crystal; space group; case; method; remark; result
tetragonal FePdTeO6; P4_2nm; -; r2SCAN; -; enthalpy of formation -1.04 eV/atom
tetragonal LaYMn4Ge4(1 0 1) slab; P4/mmm; 2 Ge termination above 2 Mn; r2SCAN; -; surface energy 1.39 J m⁻²
beta-strontium orthosilicate(0 1 0) slab; P2_1/c; a half layer of Sr2O2 termination above Sr; r2SCAN; -; surface energy 0.96 J m⁻²
trigonal silicon carbide; P3m1; substitutional As impurity at the Si site, Wyckoff 1b, x = 1/3, y = 2/3, z = 0.6, at the chemical potential limit most favourable to the defect; r2SCAN with HSE06 band edges; -; "formation energy at the VBM for charge state +1 0.09 eV; formation energy at the VBM for charge state 0 2.67 eV"
Rb2MnCl4; I4/mmm; (001) surface, ending in Cl over Rb; r2SCAN+U+rVV10; -; surface energy 0.17 J m⁻²
(Al0.625Co0.375)2O3; R-3c; random alloy; r2SCAN; -; V/N 8.5 A^3/atom
tetragonal Ta2FePtSn2; I-42d; substitutional Ga impurity at the Sn site; r2SCAN with HSE06 band edges; -; "E(0/-1) - E_VBM 0.02 eV; E_CBM - E(0/-1) 1.38 eV"
tetragonal samarium ditelluride(1 0 0) slab; P4/nmm; a half layer of SmTe2 termination above SmTe2; r2SCAN+rVV10; -; electron work function 4.29 eV
orthorhombic ordered Mg0.5Zn0.5Se; Pmn2_1; substitutional Al impurity at the Zn site, growth conditions giving the lowest defect formation energy; r2SCAN+rVV10 with HSE06 band edges; -; "formation energy at the VBM for charge state +1 -1.83 eV; formation energy at the VBM for charge state 0 1.11 eV; formation energy at the VBM for charge state -1 4.50 eV"
α-gallium nitride; -; substitutional Cd impurity at the Ga site adjacent to a Ga vacancy; r2SCAN; "Cd_Ga–v_Ga(+1) can rearrange into a lower defect; the host may rearrange around Cd_Ga–v_Ga(+1); Cd_Ga–v_Ga can rearrange into a lower defect"; complex binding energy (Cd(Ga)^0 + V(Ga)^+1 ⇌ (Cd(Ga)–V(Ga))^+1, energy cost of separating the pair) 1.05 eV
D022 VAl3; I4/mmm; neutral V vacancy, V-rich; r2SCAN; -; "formation energy of the unrelaxed defect 2.27 eV; change in total magnetization 0.0 μ_B"
triclinic Hf2ON2; P1; substitutional Al impurity at the Hf site, Wyck. 1a, frac. coords. 0.3 0.04 0.75; DD-RSH-CAM; further charges may be stable; "E(0/-1) - E_VBM 0.77 eV; E_CBM - E(0/-1) 2.77 eV"
hexagonal BaTl2(0001) slab; P6_3/mmc; a half layer of Ba termination above Tl; r2SCAN; -; mean of the two principal surface stresses (tension positive) 0.1 N/m
2H-aluminum nitride; -; substitutional Mg impurity at the Al site adjacent to a substitutional Si impurity at the Al site; HSE06; -; "E(+1/0) - E_VBM 0.22 eV; E_CBM - E(+1/0) 5.37 eV"
monoclinic BiScSe3(1 0 -2) slab; P2_1/m; Se termination above BiSe, Sc and Se; r2SCAN+rVV10; -; mean of the two principal surface stresses (tension positive) 0.5 N/m
LaY15O24; C2; (011) surface, ending in 3 O over 6 O, from the bulk band edges; HSE06; -; E_vac − E_CBM 1.17 eV
triclinic C14H28Cu2O20(0 1 0) slab; P-1; HO (out of H2O) termination above H (out of H2O) and H, from the bulk band edges; HSE06; -; E_vac − E_CBM 2.90 eV
Ni3Sb; Pmmn; (100) surface, ending in Ni3Sb over Ni3Sb; r2SCAN; -; electron work function 4.72 eV
sarcopside-type nickel phosphate(0 0 1) slab; -; Ni termination above O, from the bulk band edges; r2SCAN+U; -; E_vac − E_CBM 2.51 eV
tetragonal AgCd2AlTe4; I-42m; substitutional N impurity at the Te site; r2SCAN+rVV10 with HSE06 band edges; -; "E(0/-1) - E_VBM 0.06 eV; E_CBM - E(0/-1) 1.77 eV"
orthorhombic MoPt2(0 1 1) slab; Immm; Pt termination above Mo; r2SCAN; -; electron work function 5.35 eV
triclinic Na3CoO3(0 0 1) slab; P-1; Na termination above O; r2SCAN+U; -; out-of-plane displacement of outer sodium atoms (positive away from the slab centre) -0.14 Å
chalcopyrite Ga0.5Al0.5N; -; neutral N vacancy, N-rich; r2SCAN; -; "formation energy of the unrelaxed defect 5.30 eV; change in total magnetization 1 μ_B"
LuNi0.25Fe0.75O3; Pnma; random alloy; r2SCAN+U; -; "E_mix 12.5 meV per atom; regular-solution interaction parameter 0.333 eV per shared site; net magnetic spin moment μ_spin 0.00 Bohr magnetons per atom; mass density 8.59 g cm⁻³; volume in excess of the Vegard's law prediction 0.1 %"